* CoPtGe (F-43m, cubic): PET-OMat-S (machine-learned potential) volume 15 Å³ per atom
* ScYN2 (C2/m, monoclinic): PET-MAD-S 1.6+D3(BJ) (machine-learned potential) shear modulus (Hill average) 138.2 GPa, Young's modulus (Hill average) 323.6 GPa
* MoW (Pmmm, orthorhombic): MACE-MPA-0 (machine-learned potential) volume 16 Å³ per atom
* TaCrO4 (I4_1md, tetragonal), +2.4% biaxial strain in the (110) plane, other dimensions held: vdW-DF-C09 magnetic moment 0.5 μB per atom
* β-cristobalite SiO2 (Fd-3m, cubic), +2% biaxial strain in the (110) plane: GGA-PBE density 1.877 g/cm³, mean distance to the nearest neighbour 1.626 Å, shortest distance from Si to its first shell of neighbours 1.622 Å, longest distance from Si to its first shell of neighbours 1.636 Å, strain normal to the (110) plane -1.618 %; vs experiment: unstrained SiO2 (β-cristobalite, Fd-3m): density 2.2 g/cm³
* Bi2Se2Te, 2D sheet: r²SCAN calculated smallest direct gap 1.528 eV
* hexagonal WC (P-6m2, hexagonal), at 8 GPa: GGA-PBEsol resistivity times mean free path, ρλ (along c) 26.13 10⁻¹⁶ Ω m²
* HgCd3S4 (P3m1, trigonal): PET-OMat-S (machine-learned potential) formation energy -0.5 eV per atom